{"compound": "H-transfer step from adsorbed CH3CO to the Ru(0001) surface, CH3CO* → CH2CO* + H*", "method": "rev-vdW-DF2", "remark": "this method missed its lab check", "activation energy from the adsorbed reactant [eV]": 0.43}
{"compound": "reaction Mo(CH2CHCH2)Cp(CO)* → Mo(CH2CHCH2)(Cp)* + CO* on Mo(321)", "method": "optB88-vdW//rev-vdW-DF2", "remark": "the same calculation in rev-vdW-DF2 missed its lab check; the barrier may be too low, as DFT didn't follow the whole path", "activation energy from the adsorbed reactant [eV]": 0.65}